We ran PBEsol at r2SCAN's lattice on an As–H defect pair (As_Ga–H_i) in gallium arsenide (q = +1, C3v) and found that its H-As bond distance at the defect in the 64-site cell with one k-point is 1.568 angstrom.